Computed values

Crystal, Space group, Case, Functional, Result
hexagonal NNb, P-6m2, Pd in an interstitial position (Pd_i), DFT-r2SCAN, Bader charge on Pd -0.48 e; Pd magnetic moment 0 μ_B; V_rel 23.2 Å^3; closest Pd-N contact 1.96 Å; closest Pd-Nb contact 2.35 Å
cubic W, Pm-3n, "substitutional Pd (Pd_W), lowest-energy inequivalent site", DFT-r2SCAN, Bader charge on Pd -1.04 e; Pd magnetic moment 0 μ_B; V_rel -2.4 Å^3; closest Pd-W contact 2.82 Å